Calculated properties

- SiO2 on (001) silicon, Si dangling bond (backed by three Si, a model of the Pb1 centre) with added Br (charge 0; at the interface; nearest its centre are Br at 1.1 Å, Si at 1.1 Å and Si at 2.6 Å) in a stack: PBEsol on HSE06 geometries (remark: atoms' shifts narrowly missed their lab check; one small model of the interface) change in initial-state Si 2p binding energy caused by the defect at one atom 1.1 Å from its centre 0.63 eV, change in initial-state Si 2p binding energy caused by the defect at one atom 2.6 Å from its centre -0.10 eV, defect-induced Si 2p XPS binding energy shift in the initial-state approximation, averaged over 2 atoms located 3.0 Å from the center of the defect 0.04 eV, defect-induced O 1s XPS binding energy shift in the initial-state approximation, averaged over 2 atoms located 3.4 Å from the center of the defect -0.07 eV, change in initial-state O 1s binding energy caused by the defect at one atom 3.6 Å from its centre 0.07 eV, change in initial-state Si 2p binding energy caused by the defect at one atom 3.6 Å from its centre 0.02 eV